TASK predicts that H-decorated O vacancy near the interface of amorphous ZrO2 on amorphous Al2O3 (0.1 Å into the amorphous Al2O3 from interface 1) (remark: one site in one model; the passivant doesn't stay bonded at the defect; includes a wider rearrangement of the stack; its depth differs with its charge; the same calculation in HSE06 missed its lab check) has a transition level above valence band of amorphous ZrO2 (+3/+1) of 2.69 eV.